Calculated properties

Ga$_{3}$AlN$_{3}$P [P3m1], C-for-N substitution (next to 1 Al and 3 Ga), 1 out of 12 / DFT (PBE) (remark: doubtful) / density of states within about 0.4 eV of the Fermi energy: 0.046 states/eV per atom
CdI2-type HfTe$_{2}$, Lu-for-Hf substitution, 11.1% Lu substitution / PBE+D3(BJ) / density of states within about 0.4 eV of the Fermi energy: 0.253 states/eV per atom
Ti$_{3}$InN$_{4}$ [Pm-3m], neutral Ti antisite on the In site, supercell of 32 atoms / DFT-LDA / density of states within about 0.4 eV of the Fermi energy: 0.391 states/eV per atom
ordered VTa$_{0.5}$Nb$_{0.5}$O$_{4}$ [Pm] / AM05+U / density of states within about 0.4 eV of the Fermi energy: 0.246 states/eV per atom / spin polarization near the Fermi level: 60.23 % / maximum local spin moment: 1.818 μB
TiSe2, Sc substituting for Ti in a sheet, 8.33% Sc / GFN1-xTB (tight binding) / density of states within about 0.4 eV of the Fermi energy: 1.091 states/eV per atom
CaMgNi$_{4}$ [F-43m], neutral Ni antisite on the Mg site, supercell of 24 atoms / DFT-LDA / density of states within about 0.4 eV of the Fermi energy: 1.099 states/eV per atom
rock-salt NbC [Fm-3m], Si-for-C substitution, 25% Si substitution / WC / density of states within about 0.4 eV of the Fermi energy: 0.441 states/eV per atom
ordered Hf$_{0.5}$Zr$_{0.5}$C [P4/mmm] / DFT (PBE) / density of states within about 0.4 eV of the Fermi energy: 0.152 states/eV per atom
PtInGa [F-43m] / DFT (PBE) / density of states within about 0.4 eV of the Fermi energy: 0.455 states/eV per atom
Mg$_{14}$HfSn [Amm2], neutral interstitial O atom, supercell of 32 atoms / DFT-LDA / density of states within about 0.4 eV of the Fermi energy: 0.455 states/eV per atom
ordered Hf$_{0.5}$Zr$_{0.5}$GeS [P4mm] / DFT (PBE) (remark: doubtful) / density of states within about 0.4 eV of the Fermi energy: 0.199 states/eV per atom
ordered RuTa$_{0.5}$Nb$_{0.5}$O$_{4}$ [Immm] / WC / density of states within about 0.4 eV of the Fermi energy: 0.643 states/eV per atom